Calculated properties

Compound	Space group	Case	Functional	Remark	Result
diamond cubic Si	Fd-3m	N on Si's site next to Se on Si's site, in its lowest form at each charge	DD-r2SCAN	-	algebraically smallest eigenvalue of P_ij, the elastic dipole tensor, in the 0 charge state (positive if the crystal expands) -17.3 eV; P_2 (q = 0), elastic dipole tensor eigenvalue with P_1 ≤ P_2 ≤ P_3 (positive for expansion) -17.3 eV; maximum eigenvalue of the elastic dipole tensor P_ij for q = 0 (positive = expansive) 1.6 eV
amorphous Ga-Zn-O with Ga:Zn = 5:1	-	O atom (bonded to 3 Ga; 3.98 Å from the defect) at an O vacancy holding two H (charge +2; as one H on metal and a hydroxyl; the missing O was bonded to 3 Ga; nearest metals Ga at 1.8 Å, Ga at 2.0 Å, Ga at 2.2 Å, Ga at 3.1 Å and Zn at 3.6 Å)	DFT-r2SCAN	such values missed their lab check; a learned potential made the glass	oxygen-17 quadrupolar coupling C_Q 5.10 MHz; EFG asymmetry parameter η 0.38
monoclinic ZrO2	P21/c	V_{O}–Ga_{Zr} pair, charge -2, spin 1/2, on the O site with 3 Zr at a mean 2.09 Å, about C1 symmetry, nucleus: Zr with 7 O at 2.09 to 2.27 Å, 3.36 Å from the atom with the most spin	DFT-HSE06	hardly checked against measurements for such a metal; much of the isotropic part may be the PAW potential's error; the isotropic part is numerically unsure by about 3 MHz; the orbital term is left out, and may be large; the isotropic part lacks core polarization	zirconium-91 principal hyperfine coupling (smallest in magnitude) 10.1 MHz; intermediate-magnitude principal value of the ⁹¹Zr hyperfine tensor 18.3 MHz; ⁹¹Zr hyperfine interaction tensor eigenvalue of greatest magnitude 20.8 MHz
gaseous MoCl2(PMe3)	-	name: dichloro(trimethylphosphine)molybdenum	binary-encounter-Bethe (BEB) theory on G0W0 levels//ωB97X-D3(BJ)	not checked against measurements	total electron impact ionisation cross-section at 50 eV 26.4 Å²; total electron impact ionisation cross-section at 70 eV 27.2 Å²; total electron impact ionisation cross-section at 100 eV 25.9 Å²; total electron impact ionisation cross-section at 200 eV 19.9 Å²; total electron impact ionisation cross-section at 500 eV 11.4 Å²; total electron impact ionisation cross-section at 1000 eV 6.82 Å²
Ga2O3 in the amorphous phase	-	O atom (bonded to 3 Ga; 3.27 Å from the defect) at an O vacancy holding one H (charge +1; as H on metal; the missing O was bonded to 3 Ga; nearest metals Ga at 1.8 Å, Ga at 2.1 Å, Ga at 2.4 Å, Ga at 3.2 Å and Ga at 3.5 Å)	DFT-r2SCAN	such values missed their lab check; a learned potential made the glass	oxygen-17 quadrupolar coupling C_Q 6.40 MHz; EFG asymmetry parameter η 0.41
c-Ge (Fd-3m) at a substitutional Cd doping level of 6.8×10²⁰ cm⁻³ (atomic fraction 1.56%)	-	periodic array of neutral dopants, at the undoped r2SCAN lattice, no spin-orbit coupling, conduction band edge taken at L	LAK on r2SCAN geometries	not checked against measurements; the band is ill-defined at some k-points; the Fermi level is uncertain	E_V − E_F 0.405 eV; E_C − E_F 0.922 eV
OH-terminated amorphous InGaZnO4 (6.9 OH nm⁻²)	-	O atom (in C6H15O3Ti; bonded to C and Ti, and to Ga of the surface) of the adsorbed product of the step O-Ti(OiPr)3* + H2O → O-Ti(OH)(OiPr)2* + iPrOH (earlier: Ti(OiPr)4 binds at O-H and loses OiPr as iPrOH), coverage 0.86 per nm²	HSE06 ΔSCF on r2SCAN+rVV10 geometries	not checked against measurements; one small patch, and a learned potential made the glass; the surface is metastable, as it has a lower form; the product may have lower forms	O 1s core-level shift (CLS) vs. O bonded to C and Ti in gas-phase Ti(OiPr)4 0.24 eV
wurtzite ZnO	P63mc	Ga on Zn's site next to N on O's site, in its lowest form at each charge	HSEsol	not checked against measurements	lowest diagonal component of the elastic dipole tensor in its principal axes, for charge state +1 and a Fermi level at the valence band edge (positive if it swells the crystal) -1.0 eV; intermediate principal double-force moment of the defect (elastic dipole, positive = expansive), charge +1, Fermi level at the top of the valence band 3.5 eV; maximum eigenvalue of the elastic dipole tensor P_ij for q = +1 and E_F = E_VBM (positive = expansive) 3.5 eV
gas-phase reaction Hf(MeCp)2(CH3)2 + SiF(OH)(OSiH3)2 → Hf(OSiF(OSiH3)2)(MeCp)(CH3)2 + MeCpH	-	second reactant: a molecular model of a silanol beside a fluoride; surface modeled: silica; MeCpH: 1-methylcyclopentadiene	transition-state theory with Eckart tunneling on ωB97M-V//ωB97X-D3(BJ)	not checked against measurements; part of the path wasn't followed, so the barrier may be higher	log10 of the bimolecular rate constant in cm³/(molecule·s) at 100 °C (high-pressure limit) -24.6; log10 of the bimolecular rate constant in cm³/(molecule·s) at 200 °C (high-pressure limit) -23.2; log10 of the bimolecular rate constant in cm³/(molecule·s) at 300 °C (high-pressure limit) -22.2; log10 of the bimolecular rate constant in cm³/(molecule·s) at 400 °C (high-pressure limit) -21.5
tetragonal IrO2	P42/mnm	vacancy-assisted rhenium migration, on Ir's site, paired with a vacancy of Ir	DFT-r2SCAN	-	Bader charge on Re at the saddle point 2.59 e; m_Re at the TS 0.26 Bohr magnetons; V_rel (saddle point) 6.0 Å3; nearest rhenium-oxygen distance at the transition state 1.84 angstrom
the gas-phase protolysis Co(CH2CHCH2)(CO)3 + H2O2 → Co(OOH)(CO)3 + CH3CHCH2	-	-	ωB97X-D3(BJ)	-	298 K reaction entropy at 1 bar 63.7 J/(mol K); vibrational zero-point term in Δ_rH -11.0 kJ/mol
SiO2/4H-SiC stack with (0001) and (000-1) interfaces	-	C atom (bonded to 1 N at 1.58 Å and 3 Si at 1.90 to 2.04 Å; bonded to the added N; 1.3 Å into the 4H-SiC from the interface at the Si face (0001) of 4H-SiC) at a Si dangling bond (backed by three C) with N in place of the Si (charge 0; 1.1 Å into the 4H-SiC from the interface at the Si face (0001) of 4H-SiC) in a stack	HSE06 ΔSCF	atoms' shifts narrowly missed their lab check; one small model of the interface	C 1s binding energy shift with respect to the same atom without the defect 1.42 eV